bare β-Si3N4(0001), surface Si atom (bonded to 4 N; 0.6 Å below the adsorbate-free surface's top heavy atom) beside reacted SF6 (split into F2S (on N) and 4 × F (on Si)), coverage 0.67 per nm² by r2SCAN+rVV10 (remark: the surface is metastable, as it has a lower form; other products may be lower) → shortest Si-N bond distance 1.70 Å, distance from Si to its farthest bonded N neighbor 1.90 Å